Simulation summary

amorphous mixed oxide of indium, gallium and zinc in the atomic proportions 10:1:1, In atom (with a share of the trapped electrons; neighbours O at 2.15, 2.20, 2.28 and 2.33 Å; nearest metal Ga at 2.78 Å; 1.67 Å from the defect) at an O vacancy (charge 0; the missing O was bonded to 2 In and 1 Ga; nearest metals In at 1.7 Å, Ga at 1.8 Å, In at 2.6 Å, Zn at 3.7 Å and Ga at 3.8 Å) / r2SCAN meta-GGA (remark: such values missed their lab check, which had only other elements; a learned potential made the glass) / C_Q(¹¹⁵In): -247 MHz / asymmetry parameter η of the electric field gradient tensor: 0.42
hydrogenated amorphous SiC with 42 atomic percent hydrogen (simulated as Si40C44H60), reaction Si-Si + HBr → Si-Br + H-Si of one molecule with one Si-Si bond, one representative bond, r = 2.31 Å, attacked atom Si (neighbors H ×1, C ×2, Si ×1), leaving atom Si (neighbors C ×2, Si ×2, angles to the bond 103°/113°/114°) / r2SCAN+rVV10 (remark: the glass is a bond-switching model; other bonds change too; the highest of 2 saddles) / ZPE correction to the barrier measured from the separated reactants (free gas and empty glass): -0.01 eV
bare monoclinic ZrO2(-111), F atom (bonded to Cl) of intact adsorbed ClF3, coverage 0.75 per nm² / HSE06 ΔSCF on r2SCAN+rVV10 geometries (remark: not checked against measurements; at best metastable, as a reacted form is lower; less sure, as electrons probably drifted into a level that the hole pulls down) / F 1s BE relative to that of F bound to Cl in ClF3 vapor (1.61 Å from the adjacent heavy atom): -5.64 eV
(101) face of alpha-cristobalite SiO2 carrying 4.9 hydroxyls per square nanometre as single silanols, O atom (in C6H15O6Si; bonded to 2 O) of the adsorbed product of the step O-Si(OEt)3* + O3 → O-Si(OEt)2(OCHMe-OOOH)* (earlier: Si(OEt)4 binds at O-H and loses OEt as EtOH), adsorbed at a surface density of 0.61 × 10¹⁴ per cm² / r2SCAN ΔSCF on r2SCAN+rVV10 geometries (remark: its lab check passed, but had no case like this; the product may have lower forms; less sure, as electrons probably drifted into a level that the hole pulls down) / O 1s core ionization energy (relative to the vacuum level of the surface with no adsorbate, calibrated using one experimental peak): 540.98 eV / oxygen 1s core-electron binding energy shift (ΔCEBE) from the same level in the substrate: 3.01 eV / relaxation contribution to the O 1s chemical shift with respect to the substrate peak: -0.34 eV
fluorinated monoclinic HfO2(-111), with 18.3 F per nm², after adding 6.1 HF per nm², one impact of a neutral 25 eV Ar atom, incident along the normal, on a line that passes 1.12 Å from H 2.2 Å below the top and 0.58 Å from O 2.9 Å below the top, slab at 0 K, depths below the host's highest atom, negative above it / r2SCAN molecular dynamics (remark: one trajectory, not a mean) / depth coordinate of the projectile at time 1.2 fs: -3.50 Å / depth coordinate of the projectile at time 7.1 fs: -2.85 Å / depth coordinate of the projectile at time 13 fs: -2.20 Å / depth coordinate of the projectile at time 18.9 fs: -1.55 Å / depth coordinate of the projectile at time 24.9 fs: -0.90 Å / depth coordinate of the projectile at time 30.8 fs: -0.25 Å
amorphous mixed oxide of indium, gallium and zinc in the atomic proportions 2:3:1, O atom (bonded to 1 In, 1 Ga and 2 Zn; 3.81 Å from the defect) at an O vacancy (charge 0; the missing O was bonded to 1 In and 2 Ga; nearest metals In at 1.3 Å, Ga at 1.8 Å, Ga at 2.4 Å, In at 3.3 Å and Zn at 3.5 Å) / r2SCAN meta-GGA (remark: not checked against measurements; a learned potential made the glass; with the core hole its sign may differ) / initial-state O 1s core-level shift (CLS) from the mean O binding energy in the defect-free film: 0.42 eV / initial-state ΔBE(O 1s) vs. the same atom without the defect: 0.01 eV
Si(100)-(2×1) with one OH–H pair on every dimer, OH all on the same side of the row, recoil ejection of Si from the surface, kick along the outward normal to Si, 4 Si-Si bonds to the surface, 3.26 Å below the highest atom, 1.18 nm² cell at 0 K / r2SCAN meta-GGA (remark: on a coarse k-mesh that may miss the band edges) / calculated initial band gap of the slab (before the kick): 1.58 eV
bare Ge(100), with buckled dimers (p(2×2)), reaction H2 → H* + H* (dissociative adsorption), 1.28 nm² cell / transition-state theory on rev-vdW-DF2//r2SCAN+rVV10 (remark: r2SCAN+rVV10 missed its lab check on barriers) / log10 of the number of barrier crossings per second per free site from the gas at 1 Torr, 100 °C: -4.4 / log10 of the number of barrier crossings per second per free site from the gas at 1 Torr, 200 °C: -2.8 / log10 of the number of barrier crossings per second per free site from the gas at 1 Torr, 300 °C: -1.7 / log10 of the number of barrier crossings per second per free site from the gas at 1 Torr, 400 °C: -0.9
GaEt3 adsorbed on fluorinated bixbyite Y2O3(111), with 3.1 bridging F per nm², molecularly adsorbed at 0.52 per nm² / RPBE-D3//r2SCAN+rVV10 (remark: not checked against measurements) / E_slab+ads − E_slab − E_ads,free: -1.44 eV
gas-phase dissociation SbCl2(OtBu) → SbCl2 + OtBu / ωB97M-V//ωB97X-D3(BJ) (remark: not checked against measurements) / bond strength (BDE, 0 K): 3.09 eV
a-InGaZnO4 cooled at a rate of 3 × 10¹² K/s, O atom (bonded to 2 In and 1 Zn; 3.51 Å from the defect) at an O vacancy (charge +2; the missing O was bonded to 2 Ga and 2 Zn; nearest metals Ga at 2.1 Å, Zn at 2.2 Å, Zn at 2.3 Å, Ga at 2.4 Å and In at 3.4 Å) / r2SCAN meta-GGA (remark: such values missed their lab check; a learned potential made the glass) / ¹⁷O QCC (C_Q): 5.35 MHz / asymmetry parameter η of the electric field gradient tensor: 0.43
adsorbate-free W (110) facet, surface W atom (bonded to 10 W, and to C of the adsorbate; level with the adsorbate-free surface's top heavy atom) beside intact adsorbed C2H4, adsorbed at a surface density of 0.88 × 10¹⁴ per cm² / PBEsol ΔSCF on r2SCAN+rVV10 geometries (remark: its lab check passed, but had no case like this) / W 4f7/2 core-level binding energy (CLBE, Fermi-level reference, aligned to one measured peak): 31.29 eV / tungsten 4f7/2 core-electron binding energy shift (ΔCEBE) from the same level in the substrate: -0.10 eV